Computed values

According to PBEsol, a (100)-oriented surface of Pb₅Se₄Te (Immm) (d_slab = 8.7 Å) has a computed lowest direct bandgap of 0.674 eV.